compound, space group, system, theory, result
cubic tungsten(VI) sulfide, Pm-3m, -, DFT-PBEsol, volume per atom 24.9 A^3/atom
Na3Cr3GeO8, P2/m, +1% uniaxial strain along [010], DFT-PBEsol, hole effective mass (harmonic mean over directions) 2.973 m₀; highest spin moment of any atom 2.728 μ_B; energy difference ΔE with respect to the unstrained lattice 0.830 meV atom⁻¹; tension-positive uniaxial stress 2.754 GPa
CsRbSnCl6, F-43m, -, DFT-PBE, ΔEf -1.55 eV/atom
orthorhombic Mg₆SeTe₅, Cmmm, (001)-plane biaxial strain: +1.6%, DFT-PBEsol, volume per atom 25.5 A^3/atom
CdP2SnS6, -, sheet, DFT-PBE, CBM depth below vacuum 3.73 eV
tetragonal ordered Sn₀.₂Ge₀.₈, I-4m2, "[100], [001] shear strain component = +1.5%", SevenNet-l3i5 (machine-learned potential), energy difference ΔE with respect to the unstrained lattice 0.376 meV atom⁻¹; shearing stress 0.310 GPa
triclinic PdPtSe₄O₁₀, P-1, "+2.4% strain along [001], no Poisson relaxation", rVV10, mean distance to the closest neighbouring atom 1.787 Å; shortest center-to-vertex distance in the Pd coordination polyhedron 2.061 Å; distance from palladium to the furthest atom in its first coordination sphere 2.066 Å
zirconium disulphide, -, sheet, DFT (LDA), CBM depth below vacuum 5.54 eV